Compound, System, Theory, Remark, C_Q (e²qQ/h) of ²H [MHz], EFG asymmetry parameter η
amorphous InGaZnO4 of low density (4.75 g/cm³), "H atom (neighbours Ga at 1.53 Å (which has 3 O); nearest O at 2.40 and 2.64 Å) at interstitial H (charge -1; as H on metal; nearest metals Ga at 1.5 Å, In at 3.0 Å, Ga at 3.2 Å, Ga at 3.4 Å and Ga at 3.5 Å)", r2SCAN meta-GGA, "such values missed their lab check, which had only other elements; a learned potential made the glass; usually not the lowest form at this charge", 0.077, 0.04